Computed values

When Ag2CdSiO4 in I-42m, tetragonal is calculated with r2SCAN+rVV10, the computed direct gap Eg,dir is 0.685 eV.
When CsMgBeBr5 in P1, triclinic is calculated with HSE, the computed direct gap Eg,dir is 5.582 eV.